Computed values

Crystal  Symmetry  System  Theory  Remark  Result
amorphous-phase In2O3  -  O atom (bonded to 4 In; 2.88 Å from the defect) at interstitial H (charge +1; as a hydroxyl; nearest metals In at 2.5 Å, In at 2.6 Å, In at 2.7 Å, In at 2.8 Å and In at 3.0 Å)  LAK on r²SCAN geometries  such values missed their lab check; a learned potential made the glass  quadrupole coupling C_Q of ¹⁷O -1.50 MHz
attack of water on Si(OH)3-OAl(OH)2(H2O) (a cluster representing aluminum silicate) that breaks the Si–O bond in aqueous solution  -  associative route in pure H₂O, 3 explicit waters in addition to the reactants  r²SCAN-D4/SMD//B3LYP-D4  this method missed its lab check; includes the metal's uptake of water; the metal may hold too few waters; forms with a further bridge, which can be much lower, were left out  Gibbs energy of the product complex relative to the separated reactants (25 °C) -11.7 kJ/mol
ZrO2  P42/nmc, no. 137  zirconium-site lithium  HSE06  this charge state isn't settled  displacement of the Li atom from the lattice site (charge +2) 0.59 Å
amorphous InZnO_x (In/Zn = 2/1)  -  O atom (bonded to 2 In and 1 Zn; 3.02 Å from the defect) at an O vacancy holding one H (charge +1; as H on metal; the missing O was bonded to 3 In and 1 Zn; nearest metals In at 2.1 Å, In at 2.2 Å, In at 2.5 Å, Zn at 2.7 Å and In at 3.6 Å)  HSE06 on r²SCAN geometries  such values missed their lab check; a learned potential made the glass; includes a lasting rearrangement of the glass  quadrupole coupling C_Q of ¹⁷O 5.13 MHz
monoclinic HfO2  -  titanium-sulfur pair (Ti(Hf)–S(O)), charge +4, at a 3-fold site of O, C1 symmetry, local vibrational mode: the 2nd highest of 2, mainly a stretch of O-S  r2SCAN  its lab check passed, but had no case like this; may lie within the host's longitudinal optical band  isotope shift of the harmonic wavenumber (³⁴S in place of ³²S at the defect's S) -6.4 cm-1; isotope shift of the harmonic wavenumber (¹⁸O in place of ¹⁶O at an O 1.60 Å from the defect's S) -28.4 cm-1
MoP  P-6m2, no. 187  Bi dissolved, rich limits from the elemental reference phases or the onset of spontaneous vacancy formation, neglecting secondary compound phases  r2SCAN  this method missed its lab check; this route is in doubt  equilibrium activation energy of diffusion by Mo vacancies, from its most stable site (Mo-rich) 8.64 eV; equilibrium activation energy of diffusion by Mo vacancies, from its most stable site (P-rich) 4.40 eV
diffusion of subsurface S toward the Al/Ru-terminated RuAl(110) surface  -  1.3 S nm⁻², initial state: lowest-energy site 2.15–4.3 Å deep, final state: lowest-energy site ≤ 2.15 Å deep  RPBE on rescaled rev-vdW-DF2 geometries  not checked against measurements; metastable, as a structure with a displaced host atom lies lower; the saddle leads to a state with a displaced host atom; not the effective barrier, as the route passes a lower minimum that would trap the atom  energy of the saddle point relative to the starting site (without zero-point energy) 0.73 eV
amorphous InZnO_x (In/Zn = 1/2)  -  O atom (bonded to 2 In and 2 Zn at 2.04 to 2.19 Å), quenched sample no. 4, free of defects  LAK on r²SCAN geometries  such values missed their lab check; a learned potential made the glass  quadrupole coupling C_Q of ¹⁷O 2.98 MHz
amorphous InZnO_x (In/Zn = 1/5)  -  In atom (neighbours O at 2.13, 2.14, 2.15, 2.16, 2.21 and 2.29 Å; nearest metal Zn at 3.04 Å), quenched sample no. 5, free of defects  LAK ΔSCF on r²SCAN geometries  not checked against measurements; a learned potential made the glass  core-level In 3d binding-energy shift (relative to its element's mean in the defect-free film) -0.39 eV
hexagonal GaN  -  gallium-site rhenium, charge +3, spin 1/2, about Cs symmetry, nucleus: Ga with 4 N at 1.92 to 2.08 Å, 3.28 Å from the atom with the most spin, mean of 2 alike  HSE06  the isotropic part lacks core polarization  isotropic ⁶⁹Ga hyperfine coupling a 38.4 MHz; axial ⁶⁹Ga hyperfine coupling b (A∥ = a + 2b) 5.83 MHz
reaction N2H4* → 2 NH2* on Ru(10-15) precovered with 2.2 tmm per nm²  -  1.35 nm² cell, tmm: trimethylenemethane  optB88-vdW//rev-vdW-DF2  not checked against measurements; the layer rearranges into a lower form than its reference; the layer has a lower arrangement that the search missed; the search may have missed a lower arrangement of the layer  reaction energy (each species adsorbed separately) -2.56 eV
4H-SiC  -  scandium-sulfur pair (Sc(Si)–S(C)), 4H polytype, charge +1, C3v symmetry, atom: the defect's S, with 3 Si and 1 Sc as neighbours  r2SCAN  -  single-atom (Einstein) wavenumber (stiffest axis, with all other atoms held) 405 cm-1; single-atom (Einstein) wavenumber (middle axis, with all other atoms held) 403 cm-1; single-atom (Einstein) wavenumber (softest axis, with all other atoms held) 390 cm-1
amorphous indium gallium zinc oxide with an atomic ratio of In:Ga:Zn = 2:3:1  -  random O atom, non-defective  LAK with a full core hole on r²SCAN geometries  such values missed their lab check; a learned potential made the glass  centroid of the O K-edge absorption (over 528 to 548 eV, with 1 eV broadening, calibrated to ZnO's measured peak, mean over the 3 sites where it's bonded to 2 Ga and 2 Zn) 538.84 eV; centroid of the O K-edge absorption (over 528 to 548 eV, with 1 eV broadening, calibrated to ZnO's measured peak, mean over the 4 sites where it's bonded to 3 Ga) 538.79 eV; centroid of the O K-edge absorption (over 528 to 548 eV, with 1 eV broadening, calibrated to ZnO's measured peak, mean over the 9 sites where it's bonded to 2 In and 1 Ga) 538.48 eV; centroid of the O K-edge absorption (over 528 to 548 eV, with 1 eV broadening, calibrated to ZnO's measured peak, mean over the 3 sites where it's bonded to 2 In and 2 Ga) 538.61 eV; centroid of the O K-edge absorption (over 528 to 548 eV, with 1 eV broadening, calibrated to ZnO's measured peak, mean over the 6 sites where it's bonded to 2 In, 1 Ga and 1 Zn) 538.41 eV; centroid of the O K-edge absorption (over 528 to 548 eV, with 1 eV broadening, calibrated to ZnO's measured peak, mean over the 13 sites where it's bonded to 1 In and 2 Ga) 538.57 eV
(101)-oriented α-cristobalite SiO2 with 4.9 single surface silanol groups per square nanometer  -  etch step (*O)3SnF + HF(g) → (*O)2SnF2···*OH (HF adding across the Sn-O back bond; Sn in place of the reacting Si atom), simulation box with 1.63 nm² in-plane area  HSE06-D3(BJ)//r²SCAN+rVV10 with a CCSD(T) cluster correction  r2SCAN+rVV10 missed its lab check on barriers; the product has a lower form  reverse barrier 0.57 eV
gaseous SbCl3(py)  -  name: trichloro(pyridine)antimony  r²SCAN-D4//ωB97X-D3(BJ)  not checked against measurements  vertical ionization energy 8.97 eV; adiabatic ionization energy 8.44 eV; vertical electron affinity 0.54 eV; adiabatic electron affinity (the anion is in loosely held pieces) 1.71 eV; anion vertical detachment energy (the anion is in loosely held pieces) 3.65 eV
(0001)-oriented beta-Si3N4 with surface concentrations of 6.0 NH2/nm2 and 6.0 NH/nm2  -  reaction N-SiH2(NMe2)* + NH3 → N-SiH2(NH2)* + HNMe2 (co-reactant's ligand exchange; following N-H* + SiH2(NMe2)2 → N-SiH2(NMe2)* + HNMe2; the grafted Si is bonded to one NH of the surface), simulation box cross-sectional area: 1.50 nm2  HSE06-D3(BJ)//r²SCAN+rVV10 with a CCSD(T) cluster correction  not checked against measurements  adsorption energy before reaction (negative if bound) -0.27 eV; reaction energy (from the separated reactants to the separated products) 0.13 eV; reaction energy (from the separated reactants to the adsorbed products, before desorption) -0.11 eV; desorption energy of the gaseous product 0.24 eV
the reaction Ir(C2H4)2(Cp)* → Ir(cyclo[CCHCHCHCH])(C2H4)2* + H* on Ir(211) precovered with 5.5 H per nm²  -  1.82 nm² cell  harmonic transition-state theory on r²SCAN+rVV10//rev-vdW-DF2  the same calculation in rev-vdW-DF2 missed its lab check on clean surfaces' barriers; an adsorbate's ring lies on the surface, and has nearly left its metal; the barrier may be far too high, as the path may not begin at the reactant's lowest pose; may be too fast, as any rise to the separated fragments isn't counted  log10 of the forward rate constant in s⁻¹ (200 °C) 3.6; log10 of the forward rate constant in s⁻¹ (300 °C) 5.1; log10 of the forward rate constant in s⁻¹ (400 °C) 6.2
InF3 (bulk)  R-3c  etch reaction InF3(s) + 2 NMe3(g) → InF3(NMe3)2(g)  rev-vdW-DF2//r²SCAN+rVV10  only r2SCAN+rVV10 has a lab check's verdict  overall reaction energy per atom removed 0.11 eV
O interstitial near the amorphous HfO2/amorphous InGa3Zn2O8 interface  -  located 0.1 Å from interface 2 within a-HfO2, at q = +2 bonded to 1 Hf + 2 O, at q = -2 bonded to 2 Hf + 1 In  HSE06  one site in one model  net spin moment (charge state 0) 0.00 μB; length of the O atom's shortest bond, to O (charge state 0) 1.458 Å; intrinsic atomic orbital (IAO) charge of the O atom (charge state 0) -0.45 e
theta-Al2O3  -  platinum interstitial, minimum-energy geometry along the jump path  HSE06  not checked against measurements  relaxation volume (charge 0) 19.3 Å³
a Si vacancy near the interface of SiO2 on the polar faces of 4H-SiC (model 3)  -  3.2 Å into the 4H-SiC from interface 1, the Si face, (0001), of 4H-SiC against SiO2, at a site bonded to 4 C  HSE06  one site in one model; this method missed its lab check  vertical level above valence band of 4H-SiC (charge -1 to -2) 2.45 eV; relaxation energy after the vertical transition (charge -1 to -2) 0.47 eV; vertical level above valence band of 4H-SiC (charge -2 to -1) 1.67 eV; relaxation energy after the vertical transition (charge -2 to -1) 0.30 eV; mass-weighted displacement ΔQ between the charge states (-1/-2) 1.2 amu^½ Å
ZnTe  F-43m, no. 216  zinc-site niobium  DD-RSH-CAM  spin-orbit coupling matters here, and is left out; less sure for a partly filled d or f shell; a charge may not be stable  transition level above valence band (-2/-3) 2.80 eV; transition level below conduction band (-2/-3) 0.01 eV
amorphous InGaZnO4 with 6.9 OH per nm²  -  Si atom (in ClH2OSi; bonded to H, O and Cl, and to O of the surface) of the adsorbed product of the step O-SiHCl2* + H2O → O-SiHCl(OH)* + HCl (earlier: SiHCl3 binds at O-H and loses Cl as HCl), coverage 0.86 per nm²  HSE06 ΔSCF on r²SCAN+rVV10 geometries  its lab check passed, but had no case like this; one small patch, and a learned potential made the glass; the surface is metastable, as it has a lower form; the product may have lower forms  core-level Si 2p3/2 binding energy (from the vacuum level of the adsorbate-free surface, calibrated to one measured line) 106.96 eV
interstitial O near the interface of amorphous HfO2 on monolayer MoS2  -  3.7 Å into the amorphous HfO2 from interface 2, bonded to 1 Hf + 1 O at charge +1, bonded to 3 Hf at charge -2  HSE06+D3(BJ)  one site in one model; one charge is only metastable; the glass itself may hold the carrier; the defect moves or rebonds away from this site; its depth differs with its charge; this method missed its lab check; includes rebonding  vertical level above valence band of monolayer MoS2 (charge +1 to 0) 1.77 eV; relaxation energy after the vertical transition (charge +1 to 0) 2.03 eV; mass-weighted displacement ΔQ between the charge states (+1/0) 19.3 amu^½ Å